Task: estimate the r2SCAN result for InGaZnO4:Hf (R3m) at a doping concentration of 7.7×10²⁰ cm⁻³ (6.25% of Ga replaced) (crystal with Ga and Zn in separate layers, periodic array of neutral dopants, at the undoped r2SCAN lattice, no spin-orbit coupling) (remark: the same calculation in HSE06 missed its lab check).
Answer: Fermi level position above the VBM 2.770 eV, absorption-edge blueshift 1.030 eV, conduction-electron optical mass m_opt 0.397 mₑ and Drude plasma frequency 1.63 eV

Q: What does HSE06 on r2SCAN geometries give for GaN (space group P63mc) with 2.08% Sn occupancy of the Ga sites (9.2×10²⁰ Sn atoms per cm³) (periodic array of neutral dopants, at the undoped r2SCAN lattice, no spin-orbit coupling) (remark: this method missed its lab check)?
A: The Fermi level position above the VBM is 4.124 eV, the absorption-edge blueshift is 1.093 eV, the conduction-electron optical mass m_opt is 0.418 mₑ and the Drude plasma frequency is 1.74 eV.

Task: estimate the TASK on r2SCAN geometries result for P-substituted SiGe (F-43m, 3.12% P occupancy on the Ge site, 7.3×10²⁰ cm⁻³) (ordered alloy, periodic array of neutral dopants, at the undoped r2SCAN lattice, no spin-orbit coupling) (remark: the same calculation in HSE06 missed its lab check).
Answer: Fermi level position above the VBM 1.300 eV, conduction-electron optical mass m_opt 0.371 mₑ and Drude plasma frequency 1.65 eV

Q: What does HSE06 on r2SCAN geometries give for Te-substituted GaAs (F-43m, 3.7% Te occupancy on the As site, 8.1×10²⁰ cm⁻³) (periodic array of neutral dopants, at the undoped r2SCAN lattice, no spin-orbit coupling) (remark: this method missed its lab check; the sampled k-points may miss some valleys)?
A: The Fermi level position above the VBM is 2.066 eV, the absorption-edge blueshift is 0.794 eV, the conduction-electron optical mass m_opt is 0.203 mₑ and the Drude plasma frequency is 2.35 eV.

Task: estimate the r2SCAN result for Si3Ge (space group P-4m2) in which Bi replaces 6.25% of the Ge atoms (7.5×10²⁰ cm⁻³) (ordered alloy, periodic array of neutral dopants, at the undoped r2SCAN lattice, no spin-orbit coupling) (remark: the same calculation in HSE06 missed its lab check; the sampled k-points may miss some valleys).
Answer: Fermi level position above the VBM 0.899 eV, conduction-electron optical mass m_opt 0.440 mₑ and Drude plasma frequency 1.54 eV

Q: What does TASK on r2SCAN geometries give for 4H-SiC (P63mc) doped with 7.6×10²⁰ cm⁻³ N (1.56% of the C sublattice) (periodic array of neutral dopants, site beside 4 Si (quasi-cubic), at the undoped r2SCAN lattice, site symmetry 3m, no spin-orbit coupling) (remark: the same calculation in HSE06 missed its lab check; another form is close in energy, and other methods may prefer it; the Fermi level is uncertain)?
A: The Fermi level position above the VBM is 3.224 eV.

Q: What does TASK on r2SCAN geometries give for Ce-doped β-Ga2O3 (C2/m, 4.17% of Ga sites substituted, 1.6×10²¹ cm⁻³) (periodic array of neutral dopants, site beside 6 O, at the undoped r2SCAN lattice, site symmetry m, no spin-orbit coupling) (remark: the same calculation in HSE06 missed its lab check; dopant states pin the Fermi level, so the carrier count is an estimate)?
A: The Fermi level position above the VBM is 4.543 eV and the absorption-edge blueshift is 0.486 eV.

Q: What does r2SCAN give for 4H-SiC (P63mc) with Sb on 1.56% of the Si sites (7.6×10²⁰ cm⁻³) (periodic array of neutral dopants, site beside 4 C (hexagonal), at the undoped r2SCAN lattice, site symmetry 3m, no spin-orbit coupling) (remark: the same calculation in HSE06 missed its lab check; another form is close in energy, and other methods may prefer it)?
A: The Fermi level position above the VBM is 2.859 eV, the conduction-electron optical mass m_opt is 0.426 mₑ and the Drude plasma frequency is 1.56 eV.

Task: estimate the LAK on r2SCAN geometries result for monoclinic Ga2O3 (β phase, C2/m) with a substitutional W density of 6.3×10²⁰/cm³ (1.67% of the Ga lattice sites) (periodic array of neutral dopants, site beside 6 O, at the undoped r2SCAN lattice, site symmetry m, no spin-orbit coupling) (remark: the same calculation in HSE06 missed its lab check; dopant states pin the Fermi level, so the carrier count is an estimate).
Answer: Fermi level position above the VBM 3.534 eV and absorption-edge blueshift 0.290 eV

Task: estimate the LAK on r2SCAN geometries result for As-doped 3C-SiC (F-43m) with 3.12% of the Si sites substituted (1.5×10²¹ cm⁻³) (periodic array of neutral dopants, at the undoped r2SCAN lattice, no spin-orbit coupling) (remark: the same calculation in HSE06 missed its lab check).
Answer: Fermi level position above the VBM 2.713 eV, conduction-electron optical mass m_opt 0.382 mₑ and Drude plasma frequency 2.34 eV

Task: estimate the LAK on r2SCAN geometries result for Si-substituted GaAs (F-43m, 1.56% Si occupancy on the Ga site, 3.4×10²⁰ cm⁻³) (periodic array of neutral dopants, at the undoped r2SCAN lattice, no spin-orbit coupling) (remark: the same calculation in HSE06 missed its lab check; the sampled k-points may miss some valleys).
Answer: Fermi level position above the VBM 1.868 eV, absorption-edge blueshift 0.497 eV, conduction-electron optical mass m_opt 0.192 mₑ and Drude plasma frequency 1.57 eV

Q: What does LAK on r2SCAN geometries give for SnO2 (P42/mnm) doped on the O site at an atomic ratio F/(F+O) of 3.12% (1.7×10²¹ cm⁻³) (periodic array of neutral dopants, at the undoped r2SCAN lattice, no spin-orbit coupling) (remark: the same calculation in HSE06 missed its lab check)?
A: The Fermi level position above the VBM is 3.622 eV, the absorption-edge blueshift is 1.670 eV, the conduction-electron optical mass m_opt is 0.458 mₑ and the Drude plasma frequency is 2.28 eV.